Computed values

With r²SCAN + spin-orbit coupling, we obtain for positive charge carriers (holes) in BaPt2P3 [P21/c, monoclinic] (remark: The undoped crystal's own electrons and holes change the coefficient by 10 μV/K or more up to 10¹⁸ per cm³ at 300 K, up to 10²⁰ at 600 K and up to 10²⁰ at 900 K, and the second set's often at heavier doping and lower temperature too. Those values hang on the gap, and on giving electrons and holes the same relaxation time. r2SCAN usually makes a gap too narrow. HSE06 gives these bands a gap of 0.46 eV) a Seebeck coefficient at 900 K (doping 1e+18 per cm³) of 13 μV/K, a Seebeck coefficient at 900 K (doping 1e+19 per cm³) of 30 μV/K, a Seebeck coefficient at 900 K (doping 1e+20 per cm³) of 150 μV/K and a Seebeck coefficient at 900 K (doping 1e+21 per cm³) of 116 μV/K.
Calculations on LaRh2P2 [P4/nmm, tetragonal] with r²SCAN yield a resistivity at 300 K of 57.0 μΩ cm.
Calculations on n-type conduction in MgAl2Te4 [I-4, tetragonal] with HSE06 + spin-orbit coupling yield a Seebeck coefficient at 300 K (doping 1e+18 per cm³) of -515 μV/K, a Seebeck coefficient at 300 K (doping 1e+19 per cm³) of -320 μV/K, a Seebeck coefficient at 300 K (doping 1e+20 per cm³) of -146 μV/K and a Seebeck coefficient at 300 K (doping 1e+21 per cm³) of -55 μV/K.
Calculations on Zn3In2Te6 [R3] (at 600 K) with r²SCAN+rVV10 yield a median free path (heat carriers) of 45 nm, a median speed (heat carriers) of 1.6 km/s and a median lifetime (heat carriers) of 27 ps.
With r²SCAN, we obtain for La2GaN3 [C2/c, monoclinic] a mean phonon frequency (La) of 126 cm-1, a mean phonon frequency (Ga) of 234 cm-1 and a mean phonon frequency (N) of 405 cm-1.
Calculations on K2YF5 [Pnma] (at 300 K) with r²SCAN yield a frequency below which heat is carried in 100 nm grains (50%) of 53 cm-1 and a frequency below which heat is carried in 100 nm grains (90%) of 232 cm-1.
With r²SCAN + spin-orbit coupling, we obtain for positive charge carriers (holes) in BaAg2SiSeS3 [P1, triclinic] a Seebeck coefficient at 300 K (doping 1e+18 per cm³) of 393 μV/K, a Seebeck coefficient at 300 K (doping 1e+19 per cm³) of 204 μV/K and a Seebeck coefficient at 300 K (doping 1e+20 per cm³) of 65 μV/K.
Calculations on n-type conduction in Rb2Be2Si2O7 [Pnn2, orthorhombic] with HSE06 + spin-orbit coupling yield a Seebeck coefficient at 900 K (doping 1e+18 per cm³) of -545 μV/K, a Seebeck coefficient at 900 K (doping 1e+19 per cm³) of -348 μV/K and a Seebeck coefficient at 900 K (doping 1e+20 per cm³) of -165 μV/K.
Calculations on ordered Mg0.4Zn0.6Se0.2S0.8 [I-4m2, tetragonal] with r²SCAN (remark: signs depend on the cell's orientation) yield an electrons' part of the Pockels coefficient (r13) of 0.99 pm/V and an electrons' part of the Pockels coefficient (r51) of 1.01 pm/V.
Calculations on BaV(PO4)2 [C2/m, monoclinic] with r²SCAN+U and HSE06 yield a strongest infrared line of 927 cm-1, a strongest infrared line's intensity of 3855 km/mol, a total infrared intensity of 14418 km/mol and a highest polar longitudinal frequency of 1176 cm-1.
With r²SCAN + spin-orbit coupling, we obtain for Ag2CdSiSeS3 [Cm] (remark: The undoped crystal's own electrons and holes change the coefficient by 10 μV/K or more up to 10¹⁸ per cm³ at 900 K, and the second set's often at heavier doping and lower temperature too. Those values hang on the gap, and on giving electrons and holes the same relaxation time. r2SCAN usually makes a gap too narrow. HSE06 gives these bands a gap of 1.85 eV) a undoped conductivity over relaxation time (900 K) of 0.0045 ×10¹⁸ per Ω m s.
Calculations on MgGaO(BO3) [Pnma] with r²SCAN yield an isochoric specific heat at 298 K of 0.670 J/(g K).